DFT results

| compound | symmetry | method | DOS near E_F (about ±0.2 eV) [states/eV per atom] |
|---|---|---|---|
| TiNi3Zn2 | P4/mmm | MGGAC | 0.607 |